We ran optB86b-vdW on the (001) surface of HfFeGe (I4/mmm) (13.1 Å film) and found that its average DOS within approximately ±0.2 eV of the Fermi level is 0.734 states/eV per atom, its spin polarization around the Fermi energy is 6.77 % and its highest spin magnetic moment among all atomic sites is 1.719 Bohr magnetons. We ran r2SCAN on the (100) surface of MgHfBi (P4/nmm) (4.3 Å film) and found that its average DOS within approximately ±0.2 eV of the Fermi level is 1.203 states/eV per atom. When CuOSZn (11$\bar{2}$0) (P3m1) (8.3 Å thin film) is calculated with LDA, the average DOS within approximately ±0.2 eV of the Fermi level is 0.507 states/eV per atom. When a (10-10) film of MgYAl (about 9 Å thick, with Lu for the outermost Y) is calculated with r2SCAN, the average DOS within approximately ±0.2 eV of the Fermi level is 1.038 states/eV per atom. We ran WC on Co$_{4}$Ge$_{6}$Hf (001) (I$\bar{4}$2m) (12.8 Å thin film) and found that its average DOS within approximately ±0.2 eV of the Fermi level is 0.451 states/eV per atom. When a (110) film of Cu$_{8}$Sb (around 11 angstroms thick, outermost copper swapped out for manganese) is calculated with HISS, the average DOS within approximately ±0.2 eV of the Fermi level is 0.297 states/eV per atom, the spin polarization around the Fermi energy is -26.25 % and the highest spin magnetic moment among all atomic sites is 4.352 Bohr magnetons. When Pd2Au3In2 (C2/m) is calculated with r2SCAN, the average DOS within approximately ±0.2 eV of the Fermi level is 0.289 states/eV per atom. We ran PBEsol on P$_{4}$Sn$_{3}$ (11$\bar{2}$0) (R$\bar{3}$m) (8.2 Å thin film) (remark: doubtful) and found that its average DOS within approximately ±0.2 eV of the Fermi level is 0.237 states/eV per atom. When RhW (101) (P4/mmm) (11.2 Å thin film) is calculated with r2SCAN, the average DOS within approximately ±0.2 eV of the Fermi level is 0.739 states/eV per atom. We ran PBEsol on P$_{2}$Ru$_{2}$Sc (100) (I4/mmm) (6.0 Å thin film) and found that its average DOS within approximately ±0.2 eV of the Fermi level is 0.650 states/eV per atom. We ran HSE06 on a (101) film of CrW$_{2}$ (thickness ≈ 12 Å, indexed as {310} in the underlying cubic cell, Si substituted for the outermost W) and found that its average DOS within approximately ±0.2 eV of the Fermi level is 0.378 states/eV per atom. We ran HSE06 on the (010) surface of plutonium (Pu) (Fddd) (6.9 Å thin film) and found that its average DOS within approximately ±0.2 eV of the Fermi level is 1.275 states/eV per atom. We ran GAM on the (110) surface of RuPt8 (I4/mmm) (11.7 Å film) and found that its average DOS within approximately ±0.2 eV of the Fermi level is 1.887 states/eV per atom. When ScMnGe (P-62m) is calculated with r2SCAN, the average DOS within approximately ±0.2 eV of the Fermi level is 0.573 states/eV per atom, the spin polarization around the Fermi energy is -26.82 % and the highest spin magnetic moment among all atomic sites is 3.798 Bohr magnetons. We ran r2SCAN on AlIr$_{2}$W (P4/mmm) and found that its average DOS within approximately ±0.2 eV of the Fermi level is 0.207 states/eV per atom and its mean magnitude of the group velocity on the Fermi surface is 9.220 10⁵ m/s. We ran PBEsol on a (110) film of CrNbRuTa (around 11 angstroms thick, outermost chromium swapped out for titanium) and found that its average DOS within approximately ±0.2 eV of the Fermi level is 0.911 states/eV per atom. We ran PBEsol on InMg$_{2}$PtSr (I4mm) and found that its average DOS within approximately ±0.2 eV of the Fermi level is 0.532 states/eV per atom. We ran PBEsol on the (100) surface of HfPd2Cu (I4/mmm) (7.9 Å film) and found that its average DOS within approximately ±0.2 eV of the Fermi level is 0.857 states/eV per atom. When Pd$_{2}$Sn$_{3}$Y$_{3}$ (10$\bar{1}$0) (P$\bar{6}$2m) (6.5 Å thin film) is calculated with r2SCAN (remark: doubtful), the average DOS within approximately ±0.2 eV of the Fermi level is 0.714 states/eV per atom. When GeTh$_{2}$ (101) (I4/mcm) (6.9 Å thin film) is calculated with HSE06, the average DOS within approximately ±0.2 eV of the Fermi level is 0.806 states/eV per atom. We ran r2SCAN on AgAlMg$_{6}$ (100) (I4/mmm) (4.5 Å thin film) (remark: doubtful) and found that its average DOS within approximately ±0.2 eV of the Fermi level is 0.498 states/eV per atom. We ran PBEsol on CuErGe (11$\bar{2}$0) (P6$_{3}$mc) (4.2 Å thin film) (remark: doubtful) and found that its average DOS within approximately ±0.2 eV of the Fermi level is 2.576 states/eV per atom. When Mo$_{2}$Nb$_{3}$Ru (010) (Cmmm) (13.5 Å thin film) is calculated with PBEsol (remark: doubtful), the average DOS within approximately ±0.2 eV of the Fermi level is 0.722 states/eV per atom. When RuScTa$_{2}$ (010) (Immm) (9.0 Å thin film) is calculated with r2SCAN+SOC, the average DOS within approximately ±0.2 eV of the Fermi level is 0.841 states/eV per atom. When InMg$_{2}$N (11$\bar{2}$0) (R$\bar{3}$m) (8.0 Å thin film) is calculated with r2SCAN (remark: doubtful), the average DOS within approximately ±0.2 eV of the Fermi level is 0.168 states/eV per atom. When Se$_{8}$SiTa$_{4}$ (001) (F$\bar{4}$3m) (15.5 Å thin film) is calculated with r2SCAN+SOC, the average DOS within approximately ±0.2 eV of the Fermi level is 0.323 states/eV per atom. When the (10-10) surface of MgIn2As2 (P63/mmc) (10.5 Å film) is calculated with r2SCAN (remark: doubtful), the average DOS within approximately ±0.2 eV of the Fermi level is 0.584 states/eV per atom. We ran r2SCAN+rVV10+SOC on Ag$_{3}$BaSn (I4mm) and found that its average DOS within approximately ±0.2 eV of the Fermi level is 0.391 states/eV per atom. We ran HSEsol on a (010) film of Sr4RhAg (about 14 Å thick (on the ordered crystal's own axes), with Ba for the outermost Sr) and found that its average DOS within approximately ±0.2 eV of the Fermi level is 0.617 states/eV per atom. When CuTaZn$_{2}$ (110) (P4mm) (7.9 Å thin film) is calculated with HSE06, the average DOS within approximately ±0.2 eV of the Fermi level is 0.368 states/eV per atom. We ran r2SCAN on full-Heusler Pd$_{2}$ScSn (110) (9.2 Å thin film) and found that its average DOS within approximately ±0.2 eV of the Fermi level is 0.614 states/eV per atom. When Ga$_{2}$HfY$_{2}$ (P4/mbm) is calculated with r2SCAN+SOC (remark: doubtful), the average DOS within approximately ±0.2 eV of the Fermi level is 0.620 states/eV per atom.